Computed values

We ran r2SCAN+rVV10 on tetragonal O4 Os1 (I-42m) and found that its field gradient Vzz (Os) is 1.44 ×10²¹ V/m², its field gradient's asymmetry (Os) is 0.00, its quadrupole coupling size (Os) is 29.9 MHz and its highest NQR line (Os) is 14.9 MHz. We ran HSE06 with spin–orbit coupling on conduction electrons in orthorhombic Fe1 P4 (C2221) and found that its Seebeck coefficient at 300 K (doping 1e+18 per cm³) is -493 μV/K, its Seebeck coefficient at 300 K (doping 1e+19 per cm³) is -302 μV/K, its Seebeck coefficient at 300 K (doping 1e+20 per cm³) is -145 μV/K and its Seebeck coefficient at 300 K (doping 1e+21 per cm³) is -68 μV/K. When valence-band holes in 2H-YCuO2 is calculated with HSE06 with spin–orbit coupling, the Seebeck coefficient at 300 K (doping 1e+18 per cm³) is 762 μV/K, the Seebeck coefficient at 300 K (doping 1e+19 per cm³) is 564 μV/K, the Seebeck coefficient at 300 K (doping 1e+20 per cm³) is 366 μV/K and the Seebeck coefficient at 300 K (doping 1e+21 per cm³) is 173 μV/K. We ran DFT (r2SCAN) on tetragonal Au1 Ga2 Ni1 Sr1 (P4/nmm) and found that its elastic constant (C44) is 17.7 GPa. When the Mössbauer hyperfine parameters of 193Ir in monoclinic Ag2 F8 Ir1 K1 (P2/m) is calculated with DFT (r2SCAN), the quadrupole splitting (Ir) is -4.95 mm/s, the field gradient Vzz (Ir) is -32.0 ×10²¹ V/m² and the field gradient's asymmetry (Ir) is 0.11. We ran r2SCAN+rVV10 with HSE06 band edges on hexagonal SrP (10-10) on a perovskite gadolinium scandate (001) substrate (remark: 4f levels left out) and found that its valence offset (film less substrate) is 3.44 eV and its conduction offset (film less substrate) is -1.70 eV. We ran DFT (r2SCAN) on the Mössbauer hyperfine parameters of 197Au in rhombohedral Au2 Ni1 Sr6 (R-3) and found that its quadrupole splitting (Au) is -0.25 mm/s, its field gradient Vzz (Au) is -2.39 ×10²¹ V/m² and its field gradient's asymmetry (Au) is 0.00. We ran r2SCAN+rVV10 with HSE06 band edges on the orthorhombic perovskite-type yttrium orthoaluminate (010)/scandium trialuminide (111) interface and found that its electron barrier is 3.33 eV.